Computed values

- T-lanthanum cuprate (space group I4/mmm), -1% [001] uniaxial strain: r²SCAN density of states within about 0.2 eV of the Fermi level 0.162 states/eV per atom, energy relative to the unstrained cell 0.926 meV/atom, uniaxial stress, positive in tension -2.076 GPa
- MgCo₆Si₄Ge₂ (space group P3m1), under biaxial strain of -2% in the (0001) plane: PBEsol calculated band gap 0.0 eV